alpha-NiMoO4 in No. 12, gold on the molybdenum site (AuMo) (site 2 of 2), site fraction 1/4
functional: BEEF-vdW
net magnetic moment of the simulation cell (spin only): 6.999 μ_B
largest atomic spin magnetic moment: 1.551 μ_B